Computed values

At the r2SCAN level, cubic BaNbO3 ((111) biaxial strain, ε∥ = +1%, ε⊥ = 0) shows a D(E) averaged from about 0.2 eV below to about 0.2 eV above EF of 0.260 states/eV per atom, a strain energy of 3.153 meV/atom and an average in-plane stress (σxx + σyy)/2 (tensile > 0) of 4.042 GPa. According to PBEsol, In3AlNP3 [Amm2, No. 38] (lattice parameters set to Ga3AlNP3 values) has a D(E) averaged from about 0.2 eV below to about 0.2 eV above EF of 0.065 states/eV per atom. At the SCAN level, RaIrPdSe6 [P-6m2, No. 187] (remark: doubtful: the cell's symmetry or starting geometry may have kept it from a lower structure) shows a D(E) averaged from about 0.2 eV below to about 0.2 eV above EF of 0.491 states/eV per atom. At the MS0 level, B19 MoPt (+0.5% uniaxial deformation along [100]) shows a D(E) averaged from about 0.2 eV below to about 0.2 eV above EF of 0.607 states/eV per atom, an average Fermi velocity of 4.191 10⁵ m/s, a strain energy of 0.631 meV/atom and a longitudinal stress in uniaxial tension (+) or compression (−) of 2.725 GPa. According to OFR2, CoRhPtNi [Pmmm] has a D(E) averaged from about 0.2 eV below to about 0.2 eV above EF of 0.997 states/eV per atom, an average Fermi velocity of 3.607 10⁵ m/s, a DOS spin polarization near EF of -33.51 % and a largest atomic spin magnetic moment of 2.000 μ_B. According to rev-vdW-DF2, SnMoS2Se2 [P-3m1, No. 164] has a D(E) averaged from about 0.2 eV below to about 0.2 eV above EF of 0.281 states/eV per atom. According to revTPSS, Cd2WVN4 [P-6m2, No. 187] (lattice parameters set to Cd2WMoN4 values) has a D(E) averaged from about 0.2 eV below to about 0.2 eV above EF of 0.293 states/eV per atom, a DOS spin polarization near EF of -61.22 % and a largest atomic spin magnetic moment of 0.698 μ_B. According to OFR2, Ta4NbC4 [I4/m, No. 87] has a D(E) averaged from about 0.2 eV below to about 0.2 eV above EF of 0.343 states/eV per atom. At the SOGGA level, NaAuTe2 [C2/m] (+2% biaxial strain in the (001) plane) shows a D(E) averaged from about 0.2 eV below to about 0.2 eV above EF of 0.189 states/eV per atom, an average Fermi velocity of 7.922 10⁵ m/s, a strain energy of 4.154 meV/atom and an average in-plane stress (σxx + σyy)/2 (tensile > 0) of 1.110 GPa. According to LDA, oxygen [I4/mmm, No. 139] (P = 6 GPa) has a D(E) averaged from about 0.2 eV below to about 0.2 eV above EF of 0.320 states/eV per atom and an average Fermi velocity of 6.539 10⁵ m/s. According to BEEF-vdW, Sc2Co3Sn2 [R3m] has a D(E) averaged from about 0.2 eV below to about 0.2 eV above EF of 0.688 states/eV per atom. According to PBEsol, FeCoGa [P3m1, No. 156] (lattice parameters set to FeCoAl values) has a D(E) averaged from about 0.2 eV below to about 0.2 eV above EF of 0.621 states/eV per atom, a DOS spin polarization near EF of -16.52 %, a largest atomic spin magnetic moment of 2.547 μ_B, a spin-orbit-induced magnetic anisotropy energy (positive for an easy axis) of 0.007 meV/atom, a MAE density (easy axis if positive) of 0.106 MJ/m³ and an orbital moment of the most magnetic element of 0.027 μ_B. According to r2SCAN, Y2Nb2CSi2 [C2/m] (on the lattice of Y2Cr2CSi2) has a D(E) averaged from about 0.2 eV below to about 0.2 eV above EF of 0.652 states/eV per atom. According to PBEsol, Sn3CdS4 [Pm-3m, No. 221] (-0.8% (001) biaxial strain) has a D(E) averaged from about 0.2 eV below to about 0.2 eV above EF of 0.161 states/eV per atom, a strain energy of 1.951 meV/atom and an average in-plane stress (σxx + σyy)/2 (tensile > 0) of -1.311 GPa. According to mBEEF, InSnBi [I4mm] has a D(E) averaged from about 0.2 eV below to about 0.2 eV above EF of 0.518 states/eV per atom and an average Fermi velocity of 10.65 10⁵ m/s. At the r2SCAN level, CdSiSe [P3m1, No. 156] (P = 1 GPa) shows a D(E) averaged from about 0.2 eV below to about 0.2 eV above EF of 0.333 states/eV per atom and an average Fermi velocity of 7.983 10⁵ m/s.